Compound; Space group; Case; Functional; Density of states within about 0.4 eV of the Fermi level [states/eV per atom]
Hf2TiC3; P-3m1; neutral N_i, 24-atom supercell; WC; 0.210